Computed values

one-shot HSE06 on r2SCAN+rVV10 orbitals and geometries gives a vacuum-separated HfO2 (010) slab containing 6 cation planes and constructed from the nonpolar orthorhombic structure (space group Pbcn) (indexed on a 4.9 × 5.7 × 5.2 Å cell, bare) (remark: not checked against measurements) a surface energy γ (mean of both faces) of 1.42 J m-2, an E − E(bulk monoclinic P21/c) of 440.9 meV per cation and an E_rel of the parent crystal (reference: bulk monoclinic P21/c) of 65.4 meV per cation. one-shot HSE06 on r2SCAN+rVV10 orbitals and geometries predicts that a vacuum-separated Hf0.5Zr0.5O2 (-111) slab containing 5 cation layers and constructed from the monoclinic structure (space group P21/c) (Hf and Zr in alternate planes, in-plane lattice relaxed, with areas as cut, bare) (remark: not checked against measurements) has a surface energy γ (mean of both faces) of 1.05 J m-2 and an E − E(bulk monoclinic P21/c) of 289.6 meV per cation. r2SCAN+rVV10 gives a vacuum-separated ZrO2 (001) slab containing 6 cation layers and constructed from the monoclinic structure (space group P21/c) (with 1 × (3 O replaced by 2 N) on each face per 27 Å² cell) (remark: not checked against measurements) a surface energy γ (mean of both faces, relative to the crystal and free NH3 and H2O at 0 K) of 5.08 J m-2, a ΔE vs. bulk m-phase (P21/c) and free NH3 and H2O at 0 K of 1419.3 meV per cation, a reaction energy per 3 O replaced by 2 N in the bare film, consuming NH3 and releasing H2O (negative if favorable) of 5.457 eV, an absolute difference in E_vac between the top and bottom surfaces of 0.00 eV and an ionisation potential shift relative to the clean slab (measured from the bulk valence band maximum, averaged over the two faces) of 0.28 eV.